First-principles data

| Formula | Symmetry | System | Theory | Remark | Result |
|---|---|---|---|---|---|
| antiparallel bilayer of Bi2SeTe2 in AbCaB BaCbA stacking | - | sites labeled bottom to top, uppercase for anions and lowercase for cations | HSE06-D3(BJ) on r2SCAN+rVV10 geometries | not checked against measurements; sensitive to the layer spacing, which this method didn't relax | energy relative to AbCaB CbAcB stacking 212.32 meV per unit cell |
| As_Ga near the Al2O3/In0.5Ga0.5As(001) interface with As termination of the In0.5Ga0.5As | - | 5.4 Å toward the In0.5Ga0.5As interior from interface 2, at the lower, As-terminated (001) face of In0.5Ga0.5As against Al2O3, 4 As neighbour shell | HSE06 | one site in one model | total spin magnetic moment (q = +1) 1 μ_B; shortest bond distance from the As atom, to a neighboring As, charge state +1 2.531 Å; IAO charge on the arsenic atom (q = +1) 0.24 e; Hirshfeld spin population of the most spin-polarized atom, As, charge state +1 0.23 μ_B |
| H-terminated Si(001)-(2×1) except at the reaction site | - | reaction P(SiH3)3(g) → P(SiH3)2* + SiH3* (dissociative adsorption) at neighbouring atoms of two dimers in one row (bare Si and bare Si), in-plane supercell area 2.36 nm² | RPBE//r2SCAN+rVV10 | r2SCAN+rVV10 missed its lab check on barriers; a lower path may exist | energy barrier measured from the adsorbed state 0.16 eV; apparent activation energy (TS relative to the separated reactants) -0.22 eV; barrier for the reverse reaction 1.51 eV |
| clean GaAs (110) facet | - | reaction AsH3(g) → AsH2* + H* (dissociative adsorption; AsH2 goes to the Al atom and H to the As atom) at two bonded surface atoms (bare Al and bare As), in-plane supercell area 1.35 nm² | rev-vdW-DF2//r2SCAN+rVV10 | r2SCAN+rVV10 missed its lab check on barriers; a higher saddle may lie on the way | energy barrier measured from the adsorbed state 0.96 eV; apparent activation energy (TS relative to the separated reactants) 0.32 eV; barrier for the reverse reaction 0.56 eV |
| a-InGaO (In:Ga = 2:1) | - | O atom (bonded to 3 In and 1 Ga; 3.17 Å from the defect) at interstitial H (charge +1; as a hydroxyl; nearest metals In at 2.6 Å, Ga at 2.6 Å, In at 2.7 Å, In at 2.8 Å and In at 3.5 Å) | HSE06 on r2SCAN geometries | such values missed their lab check; a learned potential made the glass; the sign means little, as η is near 1 | C_Q(¹⁷O) 2.11 MHz |
| O-vacancy defect close to the Al2O3-on-GaAs(001) interface (GaAs termination: As) | - | 4.0 Å into the amorphous Al2O3 from interface 1, the upper (001) face of GaAs terminated in arsenic, at a site bonded to 3 aluminum atoms | HSE06 | one site in one model; shallow levels aren't counted; a lower structure may be missing | charge state with minimum formation energy at the GaAs VBM 2 e; stable charge state at the CBM of GaAs 0.00 e |
| a bilayer of HfSSe (S-Hf-Se from the bottom) on GaSe with its upper layer shifted 7/12 of the cell's long diagonal from AbbA AbC stacking | - | sites lettered from the bottom, anions in capitals, strained to a common lattice, AbbA BcA is at 1/3 | r2SCAN+rVV10 | not checked against measurements | E − E(AbbA BcA) 16.96 meV per unit cell; interlayer distance between facing atomic planes 3.281 Å; change in electrostatic potential from the bottom vacuum to the top vacuum -61.7 mV |
| am-Ga2O3 | - | 13 O atoms (those within 4 Å of the defect) at an O vacancy (charge 0; the missing O was bonded to 3 Ga; nearest metals Ga at 2.1 Å, Ga at 2.1 Å, Ga at 2.3 Å, Ga at 3.0 Å and Ga at 3.2 Å) | r2SCAN | not checked against measurements; a learned potential made the glass | mean O 1s ΔBE (initial state, same atoms, defective minus defect-free) 0.08 eV |
| solution-phase oxidation of the Ge-Ge linkage of Ge(GeH3)3-GeH3 (a molecular cluster representing germanium) by CH3C(O)OOH together with HF in water | - | concerted oxidation pathway, 3 extra explicit waters, 1 mol L⁻¹ pre-associated etchant | ωB97M-V/C-PCM//B3LYP-D4 | this method missed its lab check; B3LYP-D4 and ωB97M-V disagree, so the saddle may be misplaced; probably too high, as this functional overestimates saddles with a long O-O bond; ωB97M-V's barriers for Ge and SiGe are far above those from measured etch rates | Gibbs free energy barrier at 25 °C (largest rise from the reactants or any preceding minimum) 162.5 kJ mol⁻¹; per-bond log10 TST rate (rate in s⁻¹) for 1 M preassociated etchant at T = 25 °C -15.7 |
| SiO2(101) (α-cristobalite, 4.9 single silanols/nm²) | - | band of the bend of CH bonded to two C and Ru (mixed with the Si-O stretch of OH bonded to Ru and Si; the 5th highest in wavenumber of 5 such; 6 modes per cell) at the reacting site before the step O-Ru(C5H5)* + H2O + H2O → O-Ru(OH)* + CpH + H2O (earlier: RuCp2 binds at O-H and loses Cp as CpH), 1.6 nm² per periodic cell | PBEsol | not checked against measurements; rough, from few k-points | per-cell infrared absorption intensity summed over x and y in the surface plane 190 km/mol |
| InN | P63mc | wurtzite structure, in shear on (0001) along [1-100], other stresses relaxed | r2SCAN | not checked against measurements | critical engineering shear strain at the stress peak 33.5 % |
| amorphous In-Zn oxide (In:Zn = 5:1) | - | In atom (bonded to 5 O; 3.42 Å from the defect) at an O vacancy (charge +2; the missing O was bonded to 3 In and 1 Zn; nearest metals Zn at 2.1 Å, In at 2.4 Å, In at 2.5 Å, In at 2.6 Å and In at 3.1 Å) | r2SCAN | not checked against measurements; a learned potential made the glass; without the cell's charged background, about 0.2 eV higher per unit of positive charge; with the core hole its sign may differ | In 1s XPS binding energy shift (initial-state approximation) referenced to the mean of all In sites in the defect-free film -0.10 eV; initial-state indium 1s core-electron binding energy minus that of the same atom without the defect 0.09 eV |